Calculated properties

HSE06 run on Mg4 Sn3 Zn1 [P4/mmm, tetragonal], (110) surface plane, slab thickness = 9.1 Å finished: workfunction = 3.74 eV
LDA run on Ir1 Ta1 Ti2 [P4/mmm, tetragonal], (110) surface plane, slab thickness = 4.4 Å finished: workfunction = 4.48 eV